DFT results

| Compound | Symmetry | System | Theory | IP [eV] |
|---|---|---|---|---|
| vanadium oxide V2O5 | C2/m | (311) surface, half a layer of O termination above V, half a layer of O and O, from the bulk band edges | r²SCAN+rVV10 | 8.53 |
| Ba2TaMoO6 | Fm-3m | (110) surface, ending in 2 O over Ba2TaMoO2, from the bulk band edges | DFT-HSE06 | 4.72 |